Within r2SCAN with semicore states, a Zn atom (bonded to 4 O at 1.91 to 2.08 Å) in amorphous InGaZnO4 (cooled at 270 K/ps) (defect-free, quenched sample 5) (remark: such values missed their lab check; a learned potential made the glass) is found to have a C_Q(⁶⁷Zn) of -18.8 MHz.